LAK on r2SCAN geometries gives an H atom (of a hydroxyl; nearest O at 0.997 and 1.66 Å; its O has Zn at 2.01 Å (which has 4 O), In at 2.10 Å (5 O), In at 2.54 Å (6 O)) at interstitial H (charge +1; as a hydroxyl; nearest metals Zn at 2.3 Å, Zn at 2.5 Å, In at 2.8 Å, In at 2.8 Å and In at 3.0 Å) in amorphous ternary oxide containing indium and zinc in a mole ratio of 1 to 3 (remark: such values missed their lab check, which had only other elements; a learned potential made the glass; includes a lasting rearrangement of the glass) a C_Q(²H) of 0.202 MHz and an EFG asymmetry parameter η of 0.05.
DFT (r2SCAN) predicts that an H atom (of a hydroxyl; nearest O at 0.978 and 1.86 Å; its O has Ga at 1.92 Å (which has 3 O), Ga at 1.96 Å (5 O)) at interstitial H (charge -1; as a hydroxyl; nearest metals Ga at 2.5 Å, Ga at 2.5 Å, Ga at 2.8 Å, Ga at 2.9 Å and Ga at 3.1 Å) in amorphous Ga2O3 (remark: such values missed their lab check, which had only other elements; a learned potential made the glass; metals trap two of the electrons) has a C_Q(²H) of 0.251 MHz and an EFG asymmetry parameter η of 0.04.
HSE06 on r2SCAN geometries predicts that an H atom (of a hydroxyl; nearest O at 0.985 and 1.91 Å; its O has In at 2.17 Å (which has 5 O), Zn at 2.18 Å (5 O), In at 2.36 Å (5 O)) at interstitial H (charge -1; as a hydroxyl; nearest metals Zn at 2.5 Å, Zn at 2.5 Å, In at 2.6 Å, In at 2.9 Å and In at 3.1 Å) in amorphous ternary oxide containing indium and zinc in a mole ratio of 1 to 1 (remark: such values missed their lab check, which had only other elements; a learned potential made the glass; it may ionize in a larger cell; metals trap two of the electrons, and in HSE06 such forms are almost never as stable as charge +1; includes a lasting rearrangement of the glass) has a C_Q(²H) of 0.239 MHz and an EFG asymmetry parameter η of 0.03.
DFT (r2SCAN) predicts that an H atom (of a hydroxyl; nearest O at 0.986 and 1.74 Å; its O has Ga at 2.00 Å (which has 3 O), Zn at 2.07 Å (5 O), Zn at 2.23 Å (4 O)) at interstitial H (charge -1; as a hydroxyl; nearest metals Zn at 2.4 Å, Ga at 2.4 Å, Ga at 2.4 Å, Zn at 2.5 Å and Ga at 2.6 Å) in amorphous Ga-Zn oxide (Ga:Zn = 2:1) (remark: such values missed their lab check, which had only other elements; a learned potential made the glass; metals trap two of the electrons; includes a lasting rearrangement of the glass) has a C_Q(²H) of 0.225 MHz and an EFG asymmetry parameter η of 0.09.